Simulation summary

* K2MgCoH6 (P-3m1), at 10 GPa: PET-OMAD-S (machine-learned potential) volume per atom 10.4 Å^3/atom
* Au2Mg (#194): SevenNet-l3i5 (machine-learned potential) formation enthalpy -0.47 eV/atom
* C20H10N2 (P-1), at 2 GPa: r2SCAN+D3(BJ) calculated band-gap energy 0.83 eV
* argon (Ar) (#225), at 2 gigapascals: rVV10 enthalpy difference with respect to bcc -10.65 meV atom⁻¹
* InGa2AlAs4 (#82): DFT-LDA m_h* (harmonic average over directions) 0.096 m_0
* VRe (#74): DFT (PBEsol) calculated band-gap energy 0.00 eV
* tetragonal potassium trifluoromanganate (#140): HSE12 (remark: not the ground state) calculated band-gap energy 4.60 eV
* Co4Cu (#87): r2SCAN meta-GGA net spin moment 1.47 μ_B/atom
* Y2Mn2CSi2 (C2/m), no spin: r2SCAN meta-GGA average DOS within approximately ±0.2 eV of the Fermi level 0.697 states/eV per atom
* Hf5C4P (#71): r2SCAN meta-GGA calculated band-gap energy 0.00 eV
* Ba6SiGeO2 (#121), [110] axis strained by +3%, remaining dimensions unchanged: HSE12s calculated direct band gap 0.241 eV
* LuVO3 (#62), at 5 gigapascals: r2SCAN meta-GGA maximum spin magnetic moment on a single atom 1.836 μB; vs measured: LuVO3 (distorted perovskite, Pnma) at ambient pressure: ordered moment 1.18 μB (for V, 4.2 K, neutron diffraction)